formula & symmetry & case & theory & remark & surface energy [J/m²] \\
\hline
(100)-oriented LiFeO3 surface & Pnna, No. 52 & film thickness 9.5 Å & r²SCAN & not the ground state & 1.18 \\
HfAuAg & P4/nmm & (100) surface, 10.3 Å film & rev-vdW-DF2 & doubtful: it includes the strain energy of another functional's geometry & 1.76 \\
(110)-oriented KAgC2 surface & P4/mmm, No. 123 & film thickness 6.0 Å & r²SCAN & - & 0.18 \\
LaHfRh2 & P4/mmm & (110) surface, 9.2 Å film & r²SCAN & - & 1.13 \\